triclinic NaGeTaS5 (P-1, No. 2)
functional: r2SCAN+rVV10
D_calc: 3.93 g/cc
cohesive energy per atom: 4.51 eV per atom

tetragonal KSeS (I-42d, No. 122)
functional: r2SCAN+rVV10
formation energy per atom: -0.80 eV per atom

monoclinic LaNaGeSe4 (P2_1, No. 4)
functional: r2SCAN+rVV10
magnetic moment: 0.00 Bohr magnetons per atom

orthorhombic Mo2TiB4 (Immm, No. 71)
functional: r2SCAN meta-GGA
computed band gap: 0.00 eV